Simulation summary

O6TaTi2 (001) surface in P42/mnm, 8.9 Å film; r2SCAN+D3(BJ)-ATM; EA 3.36 eV